HSE06 gives an O vacancy in α-quartz germania (defect charge +1, electron spin 1/2, point symmetry ~C1) (remark: this charge is never the stable one) a net spin on all the Ge atoms of 0.64 electrons and a net spin on all the O atoms of 0.36 electrons.